Computed values

Calculations on O at the Σ3 (112)[1-10] symmetric tilt grain boundary (coherent twin) in bcc W (1.36 solute atoms per nm²) with r2SCAN (remark: this method missed its lab check) yield a segregation energy at the most favorable segregation site, referenced to the lowest-energy bulk W site (negative means segregation is favorable) of -1.77 eV.